Computed values

Within r2SCAN, MgAlSi (Pnma) is found to have a volume per atom of 17.5 Å3/atom.
Within r2SCAN, Sr₂TcO₄ (I4/mmm, #139) is found to have a volume per atom of 13.9 Å3/atom.